Computed values

YAP (YAlO3) | DFT-HSE06 | calculated band gap 7.37 eV
Ca4ZnO5 (space group R-3m) | HSEsol | cell volume per atom 12.5 A^3/atom